At the r²SCAN+rVV10 level, substitutional Sn on the Si site in ε-FeSi-type nickel monosilicide (dopant: Sn, 25%) shows a density of states within about 0.4 eV of the Fermi level of 0.389 states/eV per atom. According to r²SCAN+SOC, a neutral H interstitial defect in SrMgAg$_{5}$ (I-4m2) (cell size N$_{atoms}$ = 28) has a density of states within about 0.4 eV of the Fermi level of 0.334 states/eV per atom. At the rVV10 level, NbWTe4 (P-3m1) shows a density of states within about 0.4 eV of the Fermi level of 0.501 states/eV per atom. According to PBEsol, Nb$_{7}$Au (P4/mmm) has a density of states within about 0.4 eV of the Fermi level of 0.880 states/eV per atom. According to LDA, YFe$_{2}$AsP (Fmm2) has a density of states within about 0.4 eV of the Fermi level of 0.597 states/eV per atom. According to rev-vdW-DF2, TaMo$_{2}$B$_{2}$ (P4/mbm) has a density of states within about 0.4 eV of the Fermi level of 0.471 states/eV per atom. At the PBEsol level, HfTiMoC$_{2}$N (Imm2) shows a density of states within about 0.4 eV of the Fermi level of 0.377 states/eV per atom and an energy of mixing from Hf2MoC2N and Ti2MoC2N in the Imm2 structure of 6.683 meV/atom. According to HSE06, a neutral Ba vacancy (14-fold site) in Ba$_{4}$BiTeO (P2$_{1}$/m) (cell size N$_{atoms}$ = 28) has a density of states within about 0.4 eV of the Fermi level of 0.448 states/eV per atom.